| crystal | case | functional | remark | result |
|---|---|---|---|---|
| Si–O bond scission in SiF3-OSiH3, a molecular model of SiO2, via acidic hydrolysis with H3O⁺ in water | 1 further explicit water, etchant at 1 mol/L, associative path | r2SCAN-D4/SMD//B3LYP-D4 | this method missed its lab check; with so few waters the barrier may be far off | Gibbs energy barrier at 25 °C (largest rise from the reactants or any minimum reached first) 108.2 kJ/mol; log10 of the Eyring rate per bond in s⁻¹ (25 °C, 1 mol/L of etchant) -6.2 |
| oxidation of the Si-Si linkage in SiH2F-SiH3 (a molecular model of silicon) in aqueous media with H2SO5 as the oxidant | 3 additional explicit waters, 1 M preassociated etchant, alternative (not the lowest) path, one-step oxidation | ωB97M-V/SMD//B3LYP-D4 | this method missed its lab check | Gibbs energy barrier at 25 °C (largest rise from the reactants or any minimum reached first) 97.0 kJ/mol |
| aqueous-phase scission of the molybdenum–oxygen bond in MoO2(OH)-OMoO2OH (a molecular model for MoO3) by NH3 | 3 added explicit waters, c(etchant) = 1 mol/L, via initial addition of the new group to the metal | ωB97M-V/C-PCM//B3LYP-D4 | this method missed its lab check; B3LYP-D4 and ωB97M-V disagree, so the saddle may be misplaced; the metal has fewer neighbors than in many solids, so may react far more easily than its film; the metal may hold too few waters; ωB97M-V's barriers on metals are below measured ones; forms with a further bridge, which can be much lower, were left out | Gibbs energy barrier at 25 °C (largest rise from the reactants or any minimum reached first) 55.4 kJ/mol; log10 of the Eyring rate per bond in s⁻¹ (25 °C, 1 mol/L of etchant) 3.1 |
| breaking of the Si-O bond in a cluster model of SiO2, Si(OSiH3)(OH)2-OSiH3, on reaction with HF2⁻ in the aqueous phase | associative alternative to the lowest reaction path identified, at 1 M etchant with 4 more explicit waters | r2SCAN-D4/SMD//B3LYP-D4 | this method missed its lab check | Gibbs energy barrier at 25 °C (largest rise from the reactants or any minimum reached first) 54.8 kJ/mol |
| Si-O bond breaking by H2PO4⁻ (aqueous, SiO_xN_y cluster model Si(NH2)(OH)2-OSiH3) | 3 additional explicit water molecules, 1 M etchant, associative mechanism | r2SCAN-D4/SMD//B3LYP-D4 | this method missed its lab check; probably overstates the barrier, as another protonated group would leave first | Gibbs energy barrier at 25 °C (largest rise from the reactants or any minimum reached first) 69.9 kJ/mol; log10 of the Eyring rate per bond in s⁻¹ (25 °C, 1 mol/L of etchant) 0.5 |
| reaction in which aqueous acid, as H3O⁺, hydrolyzes the Hf–N bond of a HfF3-NHHf(OH)3 cluster mimicking an oxidized hafnium nitride surface | 3 more waters included explicitly, 1 mol dm⁻³ etchant, proceeds by hydrolysis | LC-ωPBE-D3(BJ)/SMD//B3LYP-D4 | this method missed its lab check; the metal has fewer neighbors than in many solids, so may react far more easily than its film; the metal may hold too few waters; ωB97M-V's barriers on metals are below measured ones; forms with a further bridge, which can be much lower, were left out | Gibbs energy barrier at 25 °C (largest rise from the reactants or any minimum reached first) 77.2 kJ/mol; log10 of the Eyring rate per bond in s⁻¹ (25 °C, 1 mol/L of etchant) -0.7 |
| the aqueous oxidation of the Si-H bond of SiH2(GeH3)-H (a cluster model of SiGe) by H2O2 with HCl | 3 further explicit waters, etchant at 1 mol/L, its parts already together, one-step oxidation | ωB97M-V/SMD//B3LYP-D4 | this method missed its lab check; probably too high, as this functional overestimates saddles with a long O-O bond | Gibbs energy barrier at 25 °C (largest rise from the reactants or any minimum reached first) 143.4 kJ/mol; log10 of the Eyring rate per bond in s⁻¹ (25 °C, 1 mol/L of preassociated etchant) -12.3 |
| Y–O scission reaction between H3PO4 and a water-solvated yttrium silicate cluster (Y(OH)2(H2O)-OSi(OH)3) | with 3 more explicit water molecules and 1 mol dm⁻³ etchant, entering group attaches to the metal first, not the most favourable route found | r2SCAN-D4/SMD//B3LYP-D4 | this method missed its lab check; the metal has fewer neighbors than in many solids, so may react far more easily than its film; the metal may hold too few waters; ωB97M-V's barriers on metals are below measured ones; forms with a further bridge, which can be much lower, were left out | Gibbs energy barrier at 25 °C (largest rise from the reactants or any minimum reached first) 44.4 kJ/mol |
| aqueous Si–H hydrolysis on silicon with NH3 as promoter (cluster model: SiH2(SiH3)-H) | 3 additional explicit water molecules, 1 M etchant, associative mechanism | PBE0-D3(BJ)/SMD//B3LYP-D4 | this method missed its lab check | Gibbs energy barrier at 25 °C (largest rise from the reactants or any minimum reached first) 80.2 kJ/mol; log10 of the Eyring rate per bond in s⁻¹ (25 °C, 1 mol/L of etchant) -1.3 |
| the aqueous cleavage of the Mo-O bond of MoO2(OH)-OMoO2OH (a cluster model of MoO3) by H3PO4 | 2 further explicit waters, etchant at 1 mol/L, a path on which the metal first binds the new group | ωB97M-V/C-PCM//B3LYP-D4 | this method missed its lab check; a lower path may exist; the metal has fewer neighbors than in many solids, so may react far more easily than its film; the metal may hold too few waters; ωB97M-V's barriers on metals are below measured ones; forms with a further bridge, which can be much lower, were left out | Gibbs energy barrier at 25 °C (largest rise from the reactants or any minimum reached first) 56.2 kJ/mol; log10 of the Eyring rate per bond in s⁻¹ (25 °C, 1 mol/L of etchant) 2.9 |
| aqueous-phase scission of the gallium–arsenic bond in GaCl2(H2O)-AsH2 (a molecular model for GaAs) by HBr | microsolvated by 3 additional H2O, c(preassociated etchant) = 1 mol/L, entering ligand first adds to the metal center | r2SCAN-D4/SMD//B3LYP-D4 | this method missed its lab check; the metal has fewer neighbors than in many solids, so may react far more easily than its film; the metal may hold too few waters; ωB97M-V's barriers on metals are below measured ones | Gibbs energy barrier at 25 °C (largest rise from the reactants or any minimum reached first) 39.3 kJ/mol; log10 of the Eyring rate per bond in s⁻¹ (25 °C, 1 mol/L of preassociated etchant) 5.9 |
| Si-C bond breaking by acid hydrolysis (H3O⁺, aqueous) in the Si(OH)3-CH3 cluster model of a low-dielectric-constant organosilicate | 1 further explicit water, etchant at 1 mol/L, dissociative path | ωB97M-V/C-PCM//B3LYP-D4 | this method missed its lab check; with so few waters the barrier may be far off | Gibbs energy barrier at 25 °C (largest rise from the reactants or any minimum reached first) 151.0 kJ/mol; log10 of the Eyring rate per bond in s⁻¹ (25 °C, 1 mol/L of etchant) -13.7 |
| aqueous cleavage of the Si-Ge bond of Si(OH)2-Ge on an edge of a ten-atom cage cut from silicon and capped with H, as on a (100) face, with Si elsewhere (a cluster model of SiGe) by HF | 3 additional explicit water molecules, 1 M etchant, associative mechanism | LC-ωPBE-D3(BJ)/SMD//B3LYP-D4 | this method missed its lab check; ωB97M-V's barriers for Ge and SiGe are far above those from measured etch rates | Gibbs energy barrier at 25 °C (largest rise from the reactants or any minimum reached first) 59.1 kJ/mol; log10 of the Eyring rate per bond in s⁻¹ (25 °C, 1 mol/L of etchant) 2.4 |
| reaction of Si(NH2)F2-NHSiH3 (Si3N4 cluster model) with two HF in water to break the Si–N bond | 3 additional explicit water molecules, 1 M preassociated etchant, alternative associative pathway, not the lowest path found | r2SCAN-D4/SMD//B3LYP-D4 | this method missed its lab check; rough, as a constrained structure stands in for a saddle; ωB97M-V's Si-N barriers are far below those from measured etch rates | Gibbs energy barrier at 25 °C (largest rise from the reactants or any minimum reached first) 50.4 kJ/mol |
| the aqueous oxidation of the Si-Si bond of Si(SiH3)(OH)2-SiH3 (a cluster model of silicon) by Cl2 | 3 further explicit waters, etchant at 1 mol/L, one-step oxidation | r2SCAN-D4/SMD//B3LYP-D4 | this method missed its lab check | Gibbs energy barrier at 25 °C (largest rise from the reactants or any minimum reached first) 36.6 kJ/mol; log10 of the Eyring rate per bond in s⁻¹ (25 °C, 1 mol/L of etchant) 6.4 |
| the aqueous oxidation of the Ga-As bond of Ga(OH)2(H2O)-AsH2 (a cluster model of GaAs) by Cl2 | 3 further explicit waters, etchant at 1 mol/L, multistep oxidation | ωB97M-V/SMD//B3LYP-D4 | this method missed its lab check; rough, as its top isn't a saddle; the metal has fewer neighbors than in many solids, so may react far more easily than its film; the metal may hold too few waters; ωB97M-V's barriers on metals are below measured ones | Gibbs energy barrier at 25 °C (largest rise from the reactants or any minimum reached first) 9.3 kJ/mol; log10 of the Eyring rate per bond in s⁻¹ (25 °C, 1 mol/L of etchant) 11.2 |
| Si-Si bond cleavage in SiF3-SiH2SiH3 (a cluster model of silicon) by OH⁻ in aqueous solution | 3 additional explicit water molecules, 1 M etchant, associative mechanism | DLPNO-CCSD(T)/CBS//B3LYP-D4 plus ωB97M-V/SMD solvation | this method missed its lab check | Gibbs energy barrier at 25 °C (largest rise from the reactants or any minimum reached first) 63.6 kJ/mol; log10 of the Eyring rate per bond in s⁻¹ (25 °C, 1 mol/L of etchant) 1.6 |
| Ga-N bond breaking by HF(aq) plus H3O⁺(aq) in GaN modeled as a GaF2(H2O)-NHGa(OH)2(H2O) cluster | microsolvated by 3 additional H2O, c(preassociated etchant) = 1 mol/L, entering ligand first adds to the metal center | LC-ωPBE-D3(BJ)/SMD//B3LYP-D4 | this method missed its lab check; the metal has fewer neighbors than in many solids, so may react far more easily than its film; the metal may hold too few waters; ωB97M-V's barriers on metals are below measured ones; forms with a further bridge, which can be much lower, were left out | Gibbs energy barrier at 25 °C (largest rise from the reactants or any minimum reached first) 66.3 kJ/mol; log10 of the Eyring rate per bond in s⁻¹ (25 °C, 1 mol/L of preassociated etchant) 1.2 |
| the aqueous cleavage of the Si-H bond of Si(SiH3)F2-H (a cluster model of silicon) by F⁻ with NH4⁺ | 3 further explicit waters, etchant at 1 mol/L, its parts already together, an alternative to the lowest path found, associative path | PBE0-D3(BJ)/SMD//B3LYP-D4 | this method missed its lab check; rough, as a constrained structure stands in for a saddle | Gibbs energy barrier at 25 °C (largest rise from the reactants or any minimum reached first) 82.1 kJ/mol |
| Ge–Ge bond rupture on NH2O⁻ attack in aqueous medium (germanium represented by the cluster GeH2(OH)–GeH3) | 3 additional explicit water molecules, 1 M etchant, associative mechanism | LC-ωPBE-D3(BJ)/SMD//B3LYP-D4 | this method missed its lab check; ωB97M-V's barriers for Ge and SiGe are far above those from measured etch rates | Gibbs energy barrier at 25 °C (largest rise from the reactants or any minimum reached first) 86.7 kJ/mol; log10 of the Eyring rate per bond in s⁻¹ (25 °C, 1 mol/L of etchant) -2.4 |
| neutral Si–N hydrolysis of SiF3-N(SiH3)2 (Si3N4 cluster model) in water | with 1 more explicit water, in pure H2O, adduct-forming associative path | ωB97M-V/SMD//B3LYP-D4 | this method missed its lab check; ωB97M-V's Si-N barriers are far below those from measured etch rates | Gibbs energy barrier at 25 °C (largest rise from the reactants or any minimum reached first) 62.0 kJ/mol; log10 of the Eyring rate per bond in s⁻¹ (25 °C, in pure water) 1.9 |
| cleavage of Si-C in SiF3-C2H5(aq) under acid hydrolysis by H3O⁺, cluster model of an as-deposited or plasma-exposed low-k dielectric film | 3 additional explicit water molecules, 1 M etchant, associative mechanism | ωB97M-V/C-PCM//B3LYP-D4 | this method missed its lab check; probably too high, as the hydronium must stay beside the bond | Gibbs energy barrier at 25 °C (largest rise from the reactants or any minimum reached first) 196.3 kJ/mol; log10 of the Eyring rate per bond in s⁻¹ (25 °C, 1 mol/L of etchant) -21.6 |
| breaking of the Ta-O bond in a cluster model of Ta2O5, TaO(OH)2-OTaO(OH)2, on reaction with OH⁻ in the aqueous phase | no additional explicit H2O molecules, 1 mol/L etchant, hydrolytic route | ωB97M-V/SMD//B3LYP-D4 | this method missed its lab check; rough, as its top isn't a saddle; the metal has fewer neighbors than in many solids, so may react far more easily than its film; the metal may hold too few waters; with so few waters the barrier may be far off; ωB97M-V's barriers on metals are below measured ones; forms with a further bridge, which can be much lower, were left out | Gibbs energy barrier at 25 °C (largest rise from the reactants or any minimum reached first) 68.5 kJ/mol; log10 of the Eyring rate per bond in s⁻¹ (25 °C, 1 mol/L of etchant) 0.8 |
| the aqueous oxidation of the Si-Ge bond of Si(GeH3)2(OH)-GeH3 (a cluster model of SiGe) by H2O2 with F⁻ | 3 further explicit waters, etchant at 1 mol/L, its parts already together, an alternative to the lowest path found, multistep oxidation | LC-ωPBE-D3(BJ)/SMD//B3LYP-D4 | this method missed its lab check; rough, as a constrained structure stands in for a saddle; ωB97M-V's barriers for Ge and SiGe are far above those from measured etch rates | Gibbs energy barrier at 25 °C (largest rise from the reactants or any minimum reached first) 121.5 kJ/mol |